Simulation summary

Formula; Symmetry; System; Functional; Longitudinal wave speed c_L in a polycrystal [km/s]; Polycrystalline shear wave velocity [km/s]; Debye temperature Θ_D from the average sound velocity [K]; measured
zinc-blende beryllium monosulfide; -; -3% uniaxial strain along [111]; DFT-PBEsol; 8.903; 5.247; 720.4; -
B1 zinc monoxide; -; at 6 GPa; PET-OMAD-S (machine-learned potential); 6.767; 3.354; 530.6; "ZnO (hexagonal, point group 6mm, P63mc) at ambient pressure: longitudinal speed of sound = 6400 m/s, or 6.4 km/s (single crystal, extensional mode); ZnO (wurtzite, P63mc) at ambient pressure: transverse speed of sound = 2.857 km/s (single crystal, 298 K, Hill average from single-crystal constants, ultrasonic pulse), Debye temperature = 416 K (extrapolated to 0 K)"
TiCu2In; Fm-3m; on the lattice of TiCu2Al; PET-OMAD-S (machine-learned potential); 5.608; 2.648; 375.3; -
La1 Pb3; Pm3̄m; -; PET-OMAD-S (machine-learned potential); 2.291; 0.902; 98.51; -